Q: What does r2SCAN+rVV10 give for a top Y atom (originally bonded to 3 O and 3 F) carrying 3 NMe2 (the surface has 3 F fewer) on fluorinated bixbyite Y2O3(111), with 3.1 F per nm² (1.94 nm² cell) (remark: a state may be metastable)?
A: The atoms-in-molecules (AIM) Bader charge of Y is 2.18 e, the total Bader charge of the ligands is -2.32 e, the displacement of the Y atom away from the surface is 0.24 Å, the shortest yttrium–surface bond length is 2.19 Å and the number of remaining Y–surface bonds is 3.

Q: What does ωB97M-V//ωB97X-D3(BJ) give for the gas-phase silylation reaction Co(acac)2 + SiHCl3 ⟶ Co(SiCl3)(acac) + H(acac) (Hacac: acetylacetone (enol), acac: acetylacetonate) (remark: not checked against measurements)?
A: The enthalpy change of the reaction at 298 K is 153.4 kJ mol⁻¹, the Gibbs free energy of the products relative to the reactants at 100 °C and 1 bar is 140.3 kJ mol⁻¹, the Gibbs free energy of the products relative to the reactants at 200 °C and 1 bar is 137.4 kJ mol⁻¹, the Gibbs free energy of the products relative to the reactants at 300 °C and 1 bar is 134.6 kJ mol⁻¹ and the Gibbs free energy of the products relative to the reactants at 400 °C and 1 bar is 131.9 kJ mol⁻¹.

Task: estimate the DFT-HSE06 result for Mo substituting for Ga (Mo_{Ga}) in zinc-blende gallium phosphide (F-43m, No. 216) (ground-state configuration in each charge state) (remark: not checked against measurements).
Answer: formation energy relative to the unstrained crystal at -1.5% hydrostatic volume strain, charge +1, Fermi energy at the valence band edge 35 meV, formation energy relative to the unstrained crystal at +1.5% hydrostatic volume strain, charge +1, Fermi energy at the valence band edge -33 meV, ΔE_f at -2% biaxial strain in the (001) plane, lowest-energy defect orientation, q = +1, E_F = E_VBM 123 meV, ΔE_f at +2% biaxial strain in the (001) plane, lowest-energy defect orientation, q = +1, E_F = E_VBM 79 meV, change in defect formation energy at -1% strain under uniaxial stress along [110] for charge state +1, most favorable orientation, Fermi level at the VBM 71 meV and change in defect formation energy at +1% strain under uniaxial stress along [110] for charge state +1, most favorable orientation, Fermi level at the VBM 20 meV

Task: estimate the r2SCAN on r2SCAN+rVV10 geometries result for an N atom (in a molecule with no bond to the surface; bonded to 2 N; accepting an H bond from O) of intact adsorbed benzotriazole on trimethylsilylated α-cristobalite SiO2(101) (2.4 OSiMe3/nm², 2.4 OH/nm²) (coverage = 0.61/nm2) (remark: one of several forms of this termination).
Answer: initial-state Bader charge of N (no core hole) -0.12 e, Bader charge on N in the core-hole state, including the charge of the hole -0.39 e and ΔN_Bader of the adsorbate (core-hole state minus ground state, overestimates charge transfer) 0.10